Simulation summary

HSE06 hybrid DFT predicts that a defect pair of a Si substitutional on Zr and a Si substitutional on Zr (Si_Zr–Si_Zr) in monoclinic ZrO2 (remark: a level of Si_Zr–Si_Zr may be missing) has a metastable charge-state transition level (0/-1) under the CBM of 0.15 eV.

HSE06 hybrid DFT gives a defect pair of an Y substitutional on Sn and an Y substitutional on Sn (Y_Sn–Y_Sn) in romarchite (SnO) a metastable charge-state transition level (+2/+1) under the CBM of 0.20 eV and a metastable charge-state transition level (+1/0) under the CBM of 0.34 eV.